First-principles data

HSE06-D3(BJ)//r2SCAN+rVV10 with a CCSD(T) cluster correction gives the etch step (*O)2SiF2 + H2O(g) → (*O)SiF2(OH) + *OH (H2O breaking the Si-O back bond; once the site has reacted with 1 HF) on α-quartz SiO2(10-10) with 7.6 vicinal silanols per nm² (1.31 nm² cell) (remark: not checked against measurements) an adsorption energy ΔE_ads of the unreacted species (more negative = more strongly bound) of -0.67 eV and a reaction energy from separated reactants to product of -0.33 eV.